DFT results

We ran PET-OMAD-S (machine-learned potential) on Sn$_2$Si$_3$CGe$_4$ in Imm2 and found that its energy of formation is 0.26 eV/atom. When TaNbMo in P3m1 (on the lattice of TaWMo) is calculated with r2SCAN+rVV10, the density of states within about 0.2 eV of the Fermi level is 0.875 states/eV per atom and the mean Fermi velocity is 5.017 10⁵ m/s. We ran PBEsol on Na2OsSe4 in P-62m and found that its calculated band gap is 0.00 eV. We ran PBE on Li6Hf2S7 in C2/c and found that its energy of formation is -1.45 eV/atom. We ran PET-OMat-S (machine-learned potential) on ordered Sc$_{0.8}$Al$_{0.2}$N in C2/m and found that its lowest optical phonon at the zone centre (negative if imaginary) is 184.8 cm⁻¹. When Zr$_2$SiGeTe$_8$ in Pmmm is calculated with r²SCAN, the density is 5.675 g/cm³, the mean distance to the nearest neighbour is 2.801 Å, the lattice constant a is 4.060 Å, the lattice constant b is 9.648 Å, the lattice constant c is 9.742 Å and the mean distance from the Zr site to its 6 nearest neighbours is 2.856 Å. We ran PBE+D3(BJ) on Zn$_3$Hg$_2$S$_4$Se in Imm2 and found that its calculated band gap is 0.52 eV. When NiCoAlNb in Pmmm is calculated with PBEsol, the density is 7.674 g/cm³, the mean distance to the nearest neighbour is 2.534 Å, the lattice constant a is 2.769 Å, the lattice constant b is 4.245 Å, the lattice constant c is 4.373 Å and the mean distance from the Al site to its 12 nearest neighbours is 2.677 Å.